DFT results

The band of the rock of NH2 bonded to two Hf (4 modes per cell) on aminated monoclinic HfO2(001), with 3.8 bridging NH2 and 3.8 bridging OH per nm² (slab model with a cell area of 1.1 nm²) was studied in rev-vdW-DF2 (remark: such values missed their lab check in r2SCAN+rVV10), where its mean harmonic wavenumber weighted by IR intensity equals 574 1/cm.

The band of the bend of SiH bonded to three Si (2 modes per cell) at the reacting site before the step SiH2Cl* → SiH* + HCl(g) (at two bonded surface atoms (Ge-SiH2Cl and Ge-H)) on Si(110) covered with hydrogen except at the reacting site (slab model with a cell area of 1.3 nm²) was studied in DFT (PBEsol), where its mean harmonic wavenumber weighted by IR intensity equals 591 1/cm.

Within DFT (r2SCAN), a P atom occupying a C lattice site neighboring a H interstitial in 4H-silicon carbide (space group P6₃mc) (4H polytype, charge 0, Cs symmetry, local vibrational mode: the 2nd highest of 3) is found to have a mode frequency (harmonic) of 1456 1/cm and an ω_harm (defect H → D) of 1072 1/cm.

Within DFT (PBEsol), the band of the rock of CH3 bonded to Si (mixed with the bend of OH bonded to two Al; the highest in wavenumber of 3 such; 3 modes per cell) at the reacting site after the step O-H* + SiMe3Cl → O-SiMe3* + HCl on OH-terminated α-Al₂O₃(0001) with 15.3 bridging OH nm⁻² (slab model with a cell area of 1.4 nm²) (remark: such values missed their lab check in r2SCAN+rVV10; the product may have lower forms) is found to have a mean harmonic wavenumber weighted by IR intensity of 812 1/cm.

A F interstitial in diamond-cubic germanium (space group Fd3̄m) (at the measured lattice, charge +1, C2 symmetry, local vibrational mode: the only one, an asymmetric Ge-F-Ge stretch) was studied in RPBE, where its harmonic frequency calculated in the 64-atom host supercell with one k-point equals 456 1/cm.

The band of the scissor of NH2 bonded to Si (4 modes per cell) at the reacting site before the step N-H* + SiMe3(NMe2) → N-SiMe2(NMe2)* + CH4 on β-Si₃N₄(0001) (NH₂: 6.0 nm⁻², NH: 6.0 nm⁻²) (slab model with a cell area of 1.5 nm²) was studied in DFT (PBEsol) (remark: such values missed their lab check in r2SCAN+rVV10), where its mean harmonic wavenumber weighted by IR intensity equals 1442 1/cm.

The band of the bend of OH bonded to Hf (mixed with the Hf-O stretch of OH bonded to Hf; bend of OH bonded to Hf and Si; one mode per cell) at the reacting site after the step Hf-O-H* + SiCl4 → Hf-O-SiCl3* + HCl (earlier: HfCl4 binds at O-H and loses Cl as HCl, then H2O replaces the grafted group's Cl with OH, releasing HCl (three times)) on hydroxylated (101) face of α-cristobalite SiO₂ with 4.9 OH nm⁻² present as single silanols (slab model with a cell area of 1.6 nm²) was studied in r2SCAN+rVV10 (remark: such values missed their lab check in r2SCAN+rVV10; the product may have lower forms; less sure, as it couples to atoms that were held), where its harmonic normal-mode frequency equals 511 1/cm.

A F atom occupying an O lattice site neighboring a H interstitial in HZO (space group Pc) (polar orthorhombic phase, Hf and Zr in alternate (001) planes, charge -2, at a 3-fold site of O, C1 symmetry, local vibrational mode: the 3rd highest of 3) was studied in PBEsol at r2SCAN's lattice, where its harmonic frequency calculated in the 96-atom host supercell with one k-point equals 819 1/cm.